Calculated properties

DFT-PBE run on SnGeSi6 (space group R3m), neutral germanium vacancy, 32-atom cell finished: theoretical occupied-unoccupied gap = 0.000 eV